Simulation summary

We ran GGA-PBEsol on GaBP2 (P3m1) (-2% equibiaxial strain in (0001)) and found that its elastic Debye temperature is 604.7 K. We ran DFT-LDA on Ba3CdF8 (Pm-3m) and found that its elastic Debye temperature is 285.5 K. When AuPd2In (P3m1) is calculated with GGA-PBEsol, the elastic Debye temperature is 187.2 K. We ran GGA-PBEsol on BeCdSSe (P3m1) and found that its elastic Debye temperature is 282.7 K. When HfSiC2 (P-4m2) (+1.5% equibiaxial strain in (001)) is calculated with GGA-PBEsol, the elastic Debye temperature is 356.1 K. We ran GGA-PBEsol on TiNb2 (P-3m1) (at the lattice parameters of TiW2) and found that its elastic Debye temperature is 315.2 K. We ran GGA-PBEsol on L10 PdAg and found that its elastic Debye temperature is 282.2 K. When BaCdO2 (P4/mmm) is calculated with GGA-PBEsol, the elastic Debye temperature is 311.1 K. We ran PET-OMAD-S (machine-learned potential) on face-centered cubic hafnium and found that its elastic Debye temperature is 178.2 K. Measurements on Hf (hcp (α), P63/mmc) find a Debye temperature of 256 K (0 K). We ran GGA-PBEsol on MgTi3B8 (P6/mmm) and found that its elastic Debye temperature is 1206 K. We ran r2SCAN meta-GGA on Ti2RuAl (P4/mmm) and found that its elastic Debye temperature is 428.8 K. When RhCuAl2 (P4/mmm) is calculated with DFT-LDA, the elastic Debye temperature is 460.3 K. When hcp Mg (P63/mmc) is calculated with GGA-PBE, the elastic Debye temperature is 412.5 K. Experiment gives it a Debye temperature of 406 K. When IrCu (P-6m2) is calculated with r2SCAN meta-GGA, the elastic Debye temperature is 336.2 K. We ran rev-vdW-DF2 on wurtzite boron nitride and found that its elastic Debye temperature is 1895 K. As measured, it has a Debye temperature of 1460 K (w-BN (wurtzite)). When WC-type tantalum carbide is calculated with GGA-PBEsol, the elastic Debye temperature is 476.7 K. Experimentally, TaC (Fm-3m) has a Debye temperature of 489 K (calorimetric, computed per mole of metal atoms only, low-temperature specific heat). We ran GGA-PBEsol on ordered In0.5Ga0.5N (P-4m2) and found that its elastic Debye temperature is 466.0 K. When Cu3Au-type NbIr3 is calculated with GGA-PBEsol, the elastic Debye temperature is 460.9 K. When cadmoselite (cadmium selenide) is calculated with GGA-PBEsol, the elastic Debye temperature is 178.8 K. In the lab, it shows a Debye temperature of 181 K. We ran PET-OMAD-S (machine-learned potential) on wurtzite CdTe (P63mc) and found that its elastic Debye temperature is 154.4 K. Experimentally, CdTe (zinc blende, F-43m) has a Debye temperature of 163 K (from elastic constants). We ran GGA-PBEsol on alane (AlH3) (R-3c) (at p = 10 GPa) and found that its elastic Debye temperature is 1040 K. We ran GGA-PBEsol on BGaAs2 (P-4m2) and found that its elastic Debye temperature is 446.0 K. We ran GGA-PBEsol on wurtzite indium nitride (-2.4% equibiaxial strain in (0001)) and found that its elastic Debye temperature is 367.6 K. Measurements on unstrained InN (P63mc) find a Debye temperature of 674 K (300 K). We ran DFT-LDA on ordered Sc0.5In0.5N (R-3m) and found that its elastic Debye temperature is 609.9 K.